With CHGNet 0.3.0 (machine-learned potential), we obtain for trigonal V$_{2}$WN$_{3}$ (vanadium tungsten nitride) (space group No. 143) (ε$_{biax}$ = -1% in the (0001) plane) a ΔE vs. the undeformed cell of 3.866 meV/atom and an average in-plane stress (tensile positive) of -2.908 GPa.